DFT results

## MnLiAs in No. 129, (100) in-plane biaxial strain of +1%
PBEsol results
c: 6.099 angstrom
crystallographic density Dx: 4.478 g cm⁻³
average nearest-neighbour interatomic distance: 2.520 angstrom
shortest Mn nearest-neighbour distance: 2.473 angstrom
maximum first-shell Mn–neighbour separation r_max: 2.481 angstrom
strain perpendicular to the (100) plane: -0.551 %
measured: unstrained MnLiAs (LiMnP type, P4/nmm): density 4.02 g/cm³ (measured density); unstrained MnLiAs (P4/nmm): a = 4.263, c = 6.179 Å (neutron powder diffraction)

## In2Se in P63/mmc
PET-OMat-S (machine-learned potential) results
volume: 30.2 Å3/atom